Computed values

- WZnLuLiO$_{6}$ (P2$_{1}$, monoclinic): r2SCANh theoretical least direct gap 4.67 eV, theoretical band gap with spin-orbit coupling 4.43 eV, density 7.96 g/cm³, energy above competing phases 25 meV/atom
- MoTiNiO$_{6}$ (Pbcn, orthorhombic): r2SCAN+U theoretical least direct gap 2.08 eV
- SrCaRuH6 (F-43m): HSE06 theoretical least direct gap 3.78 eV
- In$_{3}$YO$_{6}$ (P6/mmm, hexagonal): r2SCAN theoretical least direct gap 1.06 eV